Crystal & Space group & Case & Functional & Remark & Result \\
\hline
reaction step from Al(CH3)2* and RhF6* to Al(CH3)2F* and RhF5* on the Rh(111) facet & - & - & harmonic transition-state theory on RPBE//rev-vdW-DF2 & the saddle is only one stage's, and another may be higher; DFT didn't follow the whole path & log10(k_rev/s⁻¹) at 300 °C, per site at unit coverages -7.8 \\
pristine amorphous InGaZnO4 surface & - & etch step *In + *OH + HBr(g) → *In-Br + H2O(g) (HBr turning OH into H2O, with its Br going to In; once the site has reacted with 1 HBr), periodic surface cell, 1.16 nm² in area & transition-state theory on r²SCAN+rVV10 & not checked against measurements; one patch of a glass that a learned potential made; the reference surface relaxed to a lower form & log10 of the reaction rate per free site (s⁻¹) from the gas at 1 Torr and 600 °C 4.2; log10 of the surface reaction rate constant in s⁻¹ at 25 °C, from the adsorbed state 6.2; log10 of the surface reaction rate constant in s⁻¹ at 250 °C, from the adsorbed state 8.9; log10 of the surface reaction rate constant in s⁻¹ at 600 °C, from the adsorbed state 10.3 \\
monoclinic (P21/c) HfO2 with Si on 6.25% of the cation sites and uncompensated vacancies on 1.56% of the O sites & - & stress-free, one quasi-random Hf30Si2O63 cell & r²SCAN+rVV10 & not checked against measurements & shortest pseudocubic lattice parameter 5.091 Å; median of the three pseudocubic lattice parameters 5.096 Å; length of the longest pseudocubic cell edge 5.316 Å \\
Si0.5Ge0.5(100)-(2×1), with one H on each dimer atom & - & etch step (*Si)2(*SiH)GeH + HCl(g) → (*Si)(*SiH)GeHCl + *SiH (HCl breaking the Ge-Si back bond), at a site where one Ge atom starts bonded to H at 1.54, Si at 2.40, Si at 2.41, Si at 2.44 Å, 1.22 nm² cell & transition-state theory on rev-vdW-DF2//r²SCAN+rVV10 & r2SCAN+rVV10 missed its lab check on barriers; a lower path may exist; one random arrangement of the alloy; other bonds change too & log10 of the reaction rate per free site (s⁻¹) from the gas at 1 Torr and 25 °C -22.1; log10 of the reaction rate per free site (s⁻¹) from the gas at 1 Torr and 250 °C -11.4; log10 of the reaction rate per free site (s⁻¹) from the gas at 1 Torr and 600 °C -5.6; log10 of the surface reaction rate constant in s⁻¹ at 25 °C, from the adsorbed state -15.6; log10 of the surface reaction rate constant in s⁻¹ at 250 °C, from the adsorbed state -3.9 \\
m-HfO2 & - & V_O, O site type: 3 × Hf at mean 2.08 Å, spin polarization 1 μB at q = +1 and 0 μB at q = 0, metastable minimum used for q = 0 & DD-r²SCAN & the host also self-traps holes; such values missed their lab check & free-to-bound emission linewidth at 0 K (hole capture in charge state 0) 0.49 eV \\
lone manganese atom on a free-standing one-layer 1H-MoTe2 membrane with one vacant Te column (two Te atoms missing) & - & - & r²SCAN+rVV10 & not checked against measurements; a trap on the path costs more to leave; assumes that the spin changes freely; leaving the opening costs more & permeation barrier across the sheet, referenced to the landing site 0.75 eV \\
P42/nmc-phase ZrO2 with 6.25% Y and 6.25% Gd cation substitution, compensated by vacancies on 3.12% of the O sites & - & zero pressure, one Zr28Y2Gd2O62 SQS & r²SCAN+rVV10 & this method missed its lab check & mean static dielectric constant at fixed strain 34.5; minimum principal value of the static relative permittivity tensor at fixed strain 30.2; intermediate principal value of the clamped static dielectric tensor 35.1; largest principal static relative permittivity ε^S 38.1 \\
amorphous indium gallium zinc oxide (In:Ga:Zn = 2:1:1 in atomic ratio) with interstitial hydrogen & - & N = 171 atoms, sample 8 & HISS & a learned potential made the glass; not checked against measurements & depth of the (+1/-1) level below the conduction band edge with each charge state at its most stable site and only the hydride counted at -1 -0.85 eV; energy separation E_C − E_T for the +1/-1 transition between the lowest-energy sites of the two charge states -0.44 eV \\
wurtzite AlN with Ga on 16.7% of the cation sites and La on 16.7% of the cation sites & - & stress-free, one quasi-random Al32Ga8La8N48 cell, single domain & r²SCAN+rVV10 & this method missed its lab check & piezoelectric coefficient d33 5.5 pm/V; piezoelectric coefficient d31 -2.7 pm/V; piezoelectric coefficient d15 -6.8 pm/V; d33,f with in-plane substrate clamping, along c 3.79 pm/V \\
polar Pca2₁ Hf0.5Zr0.5O2 with anion-site N at 3.12% and charge-compensating O vacancies at 1.56% of the O sites & - & σ = 0, Hf16Zr16O61N2 SQS (one configuration), homogeneous P reversal through P4_2/nmc & r²SCAN+rVV10 & - & average displacement of the anions with respect to the cations 0.534 Å; path-averaged Z* per anion -1.97 e \\
wurtzite ZnO & P63mc & Se on O's site, charge 0, atom: Zn with 3 O at 1.96 to 1.97 Å and 1 Se at 2.33 Å, 2.3 Å from the defect & r²SCAN & - & ground-state Bader charge of Zn 1.15 e; Zn Bader charge variation ΔQ with respect to the perfect lattice -0.12 e \\
amorphous GaZnO_x (Ga/Zn = 5/1) & - & O atom (bonded to 3 Ga at 1.87 to 1.96 Å), defect-free, melt-quenched sample 1 & r²SCAN & such values missed their lab check; a learned potential made the glass & ¹⁷O quadrupolar coupling constant C_Q 5.41 MHz; quadrupolar asymmetry 0.18 \\
gaseous NiCp⁻ & - & triplet, anion of: (cyclopentadienyl)nickel & ωB97X-D3(BJ) & a ground state's spin is unsure & ZPE correction 2.187 eV \\
amorphous SiOCN network in which 11% of the atoms are hydrogen (simulation cell Si40O40N18C10H14) & - & reaction Si-N + H2O → Si-OH + H-N of one molecule with one Si-N bond, one site selected as typical, initial bond length 1.72 Å, attacked Si linked to 2 O and 2 N, leaving-group N to 3 Si at 122° and 127° to the bond being broken & r²SCAN+rVV10 & not checked against measurements; the glass is a bond-switching model & initial-state energy (molecule next to the bond) referenced to the free gas and the bare glass -0.40 eV \\
gas-phase dissociative ionization e⁻ + Ir(NMe2) → Ir⁺ + NMe2 + 2 e⁻ & - & - & PBE0-D3(BJ)//ωB97X-D3(BJ) & not checked against measurements; a ground state's spin is unsure & thermochemical onset at 0 K 11.58 eV \\
interfacial N at coincident Mo(110)/TiN(001) & - & most stable interstitial site, one solute atom per 0.84 nm², matched at 12:10 surface cells, rotated by 26.2°, TiN strained by -1.9% and -4.1% & r²SCAN & not checked against measurements; an idealized interface, with no sites tried inside the TiN & segregation energy relative to an interstitial site in bulk Mo (negative = favorable segregation) -2.32 eV \\
interstitial O in a stack of monoclinic HfO2(010) between Mo(110) electrodes with 5.6 more O per nm² & - & electrode side of interface 1, 3.3 Å from the interface, 9.4×10¹³ /cm² & LAK & one site in one model; only its sign was checked against measurements & electron barrier shift (positive for an increase in effective work function) 0.01 eV \\
uncovered (110) face of tungsten & - & surface W atom (bonded to 10 W, and to S of the adsorbate; level with the adsorbate-free surface's top heavy atom) beside reacted MeSO3H (split into CH3O2S (on W) and OH (on W)), adsorbate coverage of 0.88 per nm² & r²SCAN+rVV10 & other products may be lower & smallest bonded W–W distance 2.64 Å; longest W-W bond distance 3.24 Å; tungsten–sulfur bond distance to the adsorbate 2.40 Å \\
hydrolytic Si–N scission mediated by aqueous H3PO4 in a Si(NHSiH3)2(OH)-NHSiH3 cluster representing silicon nitride & - & associative pathway, 3 additional explicit waters, etchant concentration 1 mol/L & ωB97M-V/SMD//B3LYP-D4 & this method missed its lab check & electronic energy ΔE of the third reaction intermediate (adduct) measured from the separated reactants -68.0 kJ mol⁻¹; electronic energy of the fourth transition state relative to the separated reactants (2 H transfers) -58.3 kJ/mol; electronic energy of INT4 (adduct) relative to the separated reactants -76.7 kJ mol⁻¹; electronic energy ΔE of intermediate 5 (adduct) with respect to the free reactants -70.6 kJ mol⁻¹; electronic energy of the sixth transition state relative to the separated reactants (Si-N breaks) -49.3 kJ/mol; electronic energy ΔE of the product complex referenced to the free reactants -84.4 kJ mol⁻¹ \\
Ru(0001)-(2×2) with 0.25 ML of O in hcp sites & - & C atom (in C8H13Pt; bonded to 3 H and Pt; one of 2 alike) of the adsorbed product of the step Pt(MeCp)Me3 → Pt(MeCp)Me2* + Me*, adsorbate coverage of 0.99 per nm² & RPBE ΔSCF on r²SCAN+rVV10 geometries & its lab check passed, but had no case like this; the product may have lower forms & BE(C 1s) relative to the Fermi edge with single-line experimental calibration 283.69 eV \\
sinoite (Si2ON2) & - & vanadium substitutional on Si & DD-RSH-CAM & - & nearest-neighbour V–O distance, charge state -2 1.92 Å; V off-site displacement, q = -2 0.32 Å \\
amorphous In-Ga-Zn-O (In:Ga:Zn = 4:2:3) & - & Ga atom (neighbours O at 1.81, 1.87 and 1.91 Å; nearest metal Zn at 2.95 Å; 1.91 Å from the defect) with the most spin in its sphere at an O vacancy (charge +1; the missing O was bonded to 1 In, 1 Ga and 1 Zn; nearest metals Ga at 1.9 Å, Zn at 2.4 Å, In at 2.5 Å, Zn at 2.9 Å and In at 3.5 Å) & r²SCAN & not checked against measurements; a learned potential made the glass; it may ionize in a larger cell; this method's Ga and In couplings were 30 to 70% too small in two measured radicals; the isotropic part lacks core polarization; this form is never the stable one in HSE06 & A_iso(⁶⁹Ga) 2462 MHz; ⁶⁹Ga principal HFCC (smallest in magnitude) 2394 MHz; gallium-69 principal hyperfine parameter A of intermediate magnitude 2397 MHz; gallium-69 principal hyperfine parameter A of largest magnitude 2596 MHz \\
SiH3(NMe2) adsorbed on Si(110), with one H on each top Si atom & - & coverage 0.80 per nm², intact & r²SCAN+rVV10 & - & smallest interatomic distance between non-bonded adsorbate H and surface H atoms 2.27 Å; largest-magnitude change in Si-N bond length on adsorption (signed) 0.011 Å \\
α-cristobalite SiO2 (101) with silanol number α_OH = 4.9 nm⁻² (single silanols) & - & F atom (bonded to P; one of 5 alike) of intact adsorbed PF5, adsorbate coverage of 0.61 per nm² & PBEsol ΔSCF on r²SCAN+rVV10 geometries & not checked against measurements; at best metastable, as a reacted form is lower & F 1s XPS chemical shift with respect to the F atom of gas-phase PF5 that is bound to P and lies 1.54 Å from its non-hydrogen neighbour -2.19 eV \\